Computed values

strontium carbonate (SrCO$_{3}$) [Imm2, No. 44], at the lattice parameters of BaCO$_{3}$ / rMS-RPBEl / calculated minimum direct band gap 4.738 eV
Al$_{5}$CoY [P4/mmm, No. 123] / DFT-PBEsol / bulk modulus B 100 GPa
Fe$_{5}$Ni [P4/mmm, No. 123], -3% [001] uniaxial strain / PET-OMat-S (machine-learned potential) (remark: not the ground state) / atomic volume 11.3 Å3/atom
Co$_{4}$Hf$_{6}$MoW [I4/mmm, No. 139] / PET-OMat-S (machine-learned potential) / bulk modulus B 158 GPa
CaAuPtGe2 [I-4m2] / PET-OMAD-S (machine-learned potential) / elastic stiffness coefficient c$_{44}$ 20.46 GPa / Hill-averaged Poisson ratio 0.417 / polycrystalline longitudinal sound velocity 3.440 km s⁻¹ / isotropic aggregate V$_{S}$ 1.301 km s⁻¹ / elastic Debye temperature θ$_{D}$ 164.1 K
CdIn$_{2}$O$_{6}$Zn$_{2}$ [R3m, No. 160], at 10 GPa / DFT-HSE06 / calculated minimum direct band gap 2.171 eV
Co$_{8}$Pd [I4/mmm, No. 139], +3% biaxial strain in (001), no Poisson relaxation / DFT-r2SCAN / lowest optical phonon frequency at Γ (imaginary shown as negative) 134.1 cm⁻¹
Ga$_{2}$MgTi [P4/mmm, No. 123] / DFT-PBEsol / atomic volume 15.9 Å3/atom
GaAl4AsSb4 [R3m] / PET-MAD-S 1.6 (machine-learned potential) (remark: without LO-TO splitting) / maximum zone-center phonon frequency (no LO-TO splitting) 358 cm⁻¹
AgAu5Cd2 [I4/mmm], on the lattice of AgAu5In2 / PET-MAD-S 1.6 (machine-learned potential) / lowest optical phonon frequency at Γ (imaginary shown as negative) 43.69 cm⁻¹
Cd$_{4}$S$_{2}$SeTe [P$\bar{4}$m2, No. 115] / DFT (LDA) / atomic volume 27.0 Å3/atom
rhombohedral BTO, -1.6% [1$\bar{1}$00] uniaxial strain / ωB97X / calculated minimum direct band gap 8.966 eV [expt.: unstrained BaTiO3 (P4mm): smallest direct gap = 3.05 eV (298 K, optical absorption)]